{"formula": "CuInSnSe4", "sg": "I-4", "xc": "r²SCAN with spin-orbit coupling", "Rashba spin-orbit coupling strength at the top of the valence band in r2SCAN [eV Å]": 0.07, "valence-band-edge valley splitting calculated with r²SCAN [meV]": 0.000}